Calculated properties

3R-MoSSe (R3m, No. 160)
functional: GFN1-xTB (tight binding)
remark: doubtful: it relaxed to a cell whose proportions differ from the given one's by over 8%
mean electron mass: 0.88 m_e

tetragonal BaO2 (I4/mmm, No. 139), +1% uniaxial strain parallel to [100]
functional: optB88-vdW
mean electron mass: 0.57 m_e

rhombohedral SnGe4SiN8 (R3m, No. 160)
functional: GLLB-SC
mean electron mass: 0.21 m_e

arsenopyrite (FeAsS)
functional: r2SCAN
mean electron mass: 2.45 m_e

wurtzite AlSb (P63mc), -0.5% biaxial strain in the (11-20) plane
functional: GLLB-SC
mean electron mass: 0.17 m_e
experimental value: unstrained AlSb (F-43m): electron mass = 0.3 m_e (optical)

gamma-P3N5, biaxially strained by +2.4% in the (001) plane, cell otherwise fixed
functional: PBEsol
mean electron mass: 0.75 m_e

BaK2S2 (P-3m1)
functional: PBE
mean electron mass: 0.33 m_e

trigonal Cd4SeTe3 (P3m1, No. 156), under biaxial strain of +2% in the (0001) plane
functional: PBE
mean electron mass: 0.04 m_e

tetragonal Zr2N2O (I4/mmm, No. 139)
functional: PBE
remark: doubtful
mean electron mass: 0.34 m_e

InAl2GaSe6, isolated sheet, ε_biax = +3.6% in plane
functional: PBE+D3(BJ)
mean electron mass: 0.20 m_e

tetragonal Pb5STe4 (I4/mmm, No. 139), 2 GPa
functional: PBE
mean electron mass: 0.18 m_e

trigonal Se (P3_121, No. 152)
functional: LDA
remark: doubtful: the gap is so narrow that the bands may be inverted
mean electron mass: 0.06 m_e